We ran r2SCAN on BaSr₂In₂ in P4/mbm, no. 127 and found that its interband imaginary permittivity ε″ at 3 eV is 3.6 and its interband imaginary permittivity ε″ at 5 eV is 4.3.
When NbPt₅Al₄ in Pmmm, no. 47 is calculated with r2SCAN, the interband imaginary permittivity ε″ at 0.5 eV is 60, the interband imaginary permittivity ε″ at 0.75 eV is 47, the interband imaginary permittivity ε″ at 1 eV is 33, the interband imaginary permittivity ε″ at 1.25 eV is 26, the interband imaginary permittivity ε″ at 1.5 eV is 17 and the interband imaginary permittivity ε″ at 2 eV is 11.
We ran r2SCAN on RhAgZn₂ in P4/mmm, no. 123 and found that its interband imaginary permittivity ε″ at 3 eV is 13 and its interband imaginary permittivity ε″ at 5 eV is 5.8.
When RbSn₄S₈ in C2/m, no. 12 is calculated with r²SCAN+rVV10, the interband imaginary permittivity ε″ at 0.5 eV is 0.00, the interband imaginary permittivity ε″ at 0.75 eV is 0.01, the interband imaginary permittivity ε″ at 1 eV is 0.01, the interband imaginary permittivity ε″ at 1.25 eV is 0.00, the interband imaginary permittivity ε″ at 1.5 eV is 0.00 and the interband imaginary permittivity ε″ at 2 eV is 0.00.
When BaMgZnSi₂ in I4̄m2, no. 119 is calculated with r2SCAN, the interband imaginary permittivity ε″ at 3 eV is 19 and the interband imaginary permittivity ε″ at 5 eV is 7.1.
We ran r2SCAN on TiV3 in Fm-3m and found that its interband imaginary permittivity ε″ at 3 eV is 21 and its interband imaginary permittivity ε″ at 5 eV is 7.6.
We ran r2SCAN on AgAu₁₄Sn in P4/mmm, no. 123 and found that its interband imaginary permittivity ε″ at 0.5 eV is 115, its interband imaginary permittivity ε″ at 0.75 eV is 44, its interband imaginary permittivity ε″ at 1 eV is 21, its interband imaginary permittivity ε″ at 1.25 eV is 11, its interband imaginary permittivity ε″ at 1.5 eV is 8.0 and its interband imaginary permittivity ε″ at 2 eV is 5.9.
We ran r²SCAN+rVV10 on Hf₂TaTe₆ in C2/m, no. 12 and found that its interband imaginary permittivity ε″ at 3 eV is 5.6 and its interband imaginary permittivity ε″ at 5 eV is 10.
We ran r2SCAN on Mo₅GeB₂ in I4/mcm, no. 140 and found that its interband imaginary permittivity ε″ at 0.5 eV is 149, its interband imaginary permittivity ε″ at 0.75 eV is 78, its interband imaginary permittivity ε″ at 1 eV is 55, its interband imaginary permittivity ε″ at 1.25 eV is 34, its interband imaginary permittivity ε″ at 1.5 eV is 21 and its interband imaginary permittivity ε″ at 2 eV is 15.
When NbV₈W₃ in P3m1, no. 156 is calculated with r2SCAN, the interband imaginary permittivity ε″ at 0.5 eV is 47, the interband imaginary permittivity ε″ at 0.75 eV is 44, the interband imaginary permittivity ε″ at 1 eV is 44, the interband imaginary permittivity ε″ at 1.25 eV is 41, the interband imaginary permittivity ε″ at 1.5 eV is 40 and the interband imaginary permittivity ε″ at 2 eV is 36.
We ran r2SCAN on Ga₈Al in P1̄, no. 2 and found that its interband imaginary permittivity ε″ at 3 eV is 9.3 and its interband imaginary permittivity ε″ at 5 eV is 1.6.
We ran r2SCAN on SrPdPtSn₂ in P4/nmm, no. 129 and found that its interband imaginary permittivity ε″ at 0.5 eV is 41, its interband imaginary permittivity ε″ at 0.75 eV is 54, its interband imaginary permittivity ε″ at 1 eV is 39, its interband imaginary permittivity ε″ at 1.25 eV is 29, its interband imaginary permittivity ε″ at 1.5 eV is 17 and its interband imaginary permittivity ε″ at 2 eV is 11.